Calculated properties

Nb4TaC5 in Immm; a learned potential; MLIP-relaxed energy of the most stable alternative polymorph from a structure search relative to the MLIP-relaxed crystal: 0.0 meV/atom